DFT results

crystal  symmetry  case  functional  remark  result
tetragonal GaZnIr2  No. 123  neutral Ga_Zn, 32-atom simulation cell  r2SCAN  -  density of states within about 0.4 eV of the Fermi level 0.224 states/eV per atom
tetragonal Zn3AuSr  No. 107  -  HSE06  -  density of states within about 0.4 eV of the Fermi level 0.434 states/eV per atom
hexagonal RuMoNbC  No. 187  substitutional vanadium impurity at the Nb site, on 1 of 8 sublattice sites  r²SCAN+SOC  -  density of states within about 0.4 eV of the Fermi level 0.598 states/eV per atom
CoPdSi  P4/nmm  neutral Si vacancy, 24-atom cell  PBEsol  -  density of states within about 0.4 eV of the Fermi level 0.854 states/eV per atom; spin polarisation near the Fermi level -31.90 %; net spin moment of the cell 5.271 μB; largest spin moment on one atom 1.205 μB
trigonal Cu2Ni2Co  No. 164  -  HSEsol  doubtful: the cells may be in different spin or electronic states, so their differences needn't come from the stated change  density of states within about 0.4 eV of the Fermi level 0.451 states/eV per atom; spin polarisation near the Fermi level -54.32 %; largest spin moment on one atom 2.146 μB
Sr6Y3CdAg5  C2/m  far pair  HSE06  -  density of states within about 0.4 eV of the Fermi level 0.737 states/eV per atom
orthorhombic GaZn5Mn2  No. 55  neutral V_Mn, 32-atom simulation cell  HSE06  -  density of states within about 0.4 eV of the Fermi level 0.319 states/eV per atom; spin polarisation near the Fermi level -27.44 %; net spin moment of the cell 24.42 μB; largest spin moment on one atom 3.995 μB
BaSr3Pd  Pm-3m  Ag substituting for Pd, 12.5% Ag  PBEsol  -  density of states within about 0.4 eV of the Fermi level 0.879 states/eV per atom